PBEsol ΔSCF on r2SCAN+rVV10 geometries run on SiO2 (amorphous, dried, strained and exposed Si, free OH: 1.4/nm²), surface O atom (bonded to Si, and to Si of the adsorbate; 0.9 Å below the adsorbate-free surface's top heavy atom) beside reacted SiH2(NEt2)2 (split into C4H12NSi (on O) and C4H10N (on Si)), coverage 0.69 per nm² (remark: its lab check passed, but had no case like this; one small patch, and a learned potential made the glass; the surface is metastable, as it has a lower form; other products may be lower) finished: O 1s core-level binding energy (CLBE, from the surface's pre-adsorption vacuum level, aligned to one measured peak) = 537.85 eV, O 1s core-level shift with respect to the substrate line = -0.32 eV